| compound | space group | system | method | remark | result |
|---|---|---|---|---|---|
| hexagonal Pt₂Sn₃ | #194 | point defect Al_Sn (10-fold site), 16.7% Al | r²SCAN | - | lattice constant a 4.287 Å; lattice constant c 13.05 Å; mean distance from the doped site to its 10 nearest neighbours 2.953 Å; change in volume per atom -3.852 % |
| tetragonal TiPd₆In | #123 | neutral point defect In_Ti, 32-atom cell | HSE | - | density of states within about 0.4 eV of the Fermi level 0.377 states/eV per atom |
| rhombohedral BaCaPtAl | #160 | - | r²SCAN | - | formation energy -0.7 eV per atom |
| rhombohedral Ti₄WAl₂C₃ | #160 | - | HSE | - | density of states within about 0.4 eV of the Fermi level 0.248 states/eV per atom |
| orthorhombic Ti₂V₂Mn | #69 | - | r²SCAN | - | density of states within about 0.4 eV of the Fermi level 1.166 states/eV per atom |
| tetragonal TiPt₃ (100) surface | #139 | 7.8 Å film | HSE | - | computed band gap 0.0 eV |
| trigonal NbTi₂SiC₄ (11-20) surface | #156 | 4.9 Å film | HSE | - | computed band gap 0.0 eV |
| monoclinic Fe₂Co₃Ni₂ (100) surface | #12 | 7.7 Å film | r²SCAN | - | net magnetic moment 1.9 μB per atom |
| cubic Sc₂Rh₆B | #225 | - | HSE | doubtful: it includes the strain energy of another functional's geometry | formation energy -1.0 eV per atom |
| triclinic Cu₄In₂Al₂S₆TeSe | #1 | - | HSE | - | mean distance from Te to its 4 nearest neighbours 2.608 Å |
| TaPd3 | P63/mmc | - | HSE03 | - | density of states within about 0.2 eV of the Fermi level 0.413 states/eV per atom |
| SrAl2Te4 | I422 | (100) surface, 8.2 Å film | HSE | - | computed smallest direct gap 2.870 eV |
| trigonal Ba₂Zn₂O₂SeTe (11-20) surface | #156 | 6.3 Å film | HISS+SOC | - | computed smallest direct gap 3.190 eV |
| trigonal Y₂Pt₄InGa (10-10) surface | #164 | 11.5 Å film | HISS+SOC | - | computed band gap 0.0 eV |
| tetragonal LaYPd₆ | #123 | neutral point defect Vac_Pd (next to 8 Pd and 4 Y), 32-atom cell | r²SCAN | - | mean outward shift of the defect site's first shell of neighbours -0.013 Å; largest shift of a host atom 0.040 Å |
| trigonal Sn₅Ge₅Si₆ | #156 | neutral point defect Vac_Si (site 3 of 6), 48-atom cell, from the pure elements | PET-OMat-S (machine-learned potential) | - | formation energy -0.8 eV |
| tetragonal Zr₅RuCo₄ | #123 | - | r2SCAN+rVV10 | doubtful: it includes the strain energy of another functional's geometry | formation energy -0.4 eV per atom |
| orthorhombic Na₅InO₄ (010) surface | #59 | 7.6 Å film | HISS | - | computed smallest direct gap 3.275 eV |
| LaTi2Rh2 | I4/mmm | (100) surface, 4.3 Å film | r²SCAN | - | surface energy 1.6 J/m² |
| rhombohedral ZnReF₆ | #148 | point defect Cd_Zn, 1 in 4 | DFT-LDA | doubtful: it includes the strain energy of another functional's geometry | substitution energy 0.7 eV |
| Ta5NbC6 | P-3m1 | neutral C vacancy (site 2 of 3), 48-atom cell | r²SCAN | - | mean outward shift of the defect site's first shell of neighbours 0.033 Å; largest shift of a host atom 0.046 Å |
| monoclinic CuAl₁₁ | #12 | - | SevenNet-l3i5 (machine-learned potential) | - | formation energy 0.0 eV per atom |
| orthorhombic BaLa₃S₄ | #65 | - | SevenNet-l3i5 (machine-learned potential) | - | volume 27 Å³ per atom |
| trigonal AgZnIn | #156 | - | BEEF-vdW | - | computed band gap 0.0 eV |
| orthorhombic TaPt₅ | #65 | - | HSE | doubtful: it includes the strain energy of another functional's geometry | formation energy -0.7 eV per atom |
| tetragonal V₂Ir₃Al | #123 | - | rMS-RPBEl | doubtful: it includes the strain energy of another functional's geometry | formation energy -0.7 eV per atom |
| trigonal Co₂AlSi₂ | #164 | point defect Au_Co, 1 in 12 | HSE | - | density of states within about 0.4 eV of the Fermi level 0.177 states/eV per atom |
| orthorhombic VWMo₂Si₈ (010) surface | #35 | 3.9 Å film | HSE | - | work function 4.5 eV |
| rhombohedral Cd₄ZnSTe₄ (11-20) surface | #160 | 6.6 Å film | DFT-LDA | - | electron affinity 3.9 eV |
| rhombohedral Ti₂CoAl | #160 | - | HSE | - | density of states within about 0.2 eV of the Fermi level 0.442 states/eV per atom; spin polarisation near the Fermi level -18.57 %; largest spin moment on one atom 1.800 μB |
| Fe4ZnGa | C2/m | (100) surface, 7.0 Å film | r²SCAN | doubtful: the cells may differ in a second way, such as a distortion that only some of them made, so their differences needn't come from the stated change | density of states within about 0.2 eV of the Fermi level 0.569 states/eV per atom; spin polarisation near the Fermi level -34.41 %; largest spin moment on one atom 2.794 μB |
| Pd3Ni | C2/m | Pt substituting for Pd (site 1 of 3), 1 in 24 | N12 | doubtful: it includes the strain energy of another functional's geometry | substitution energy -0.2 eV |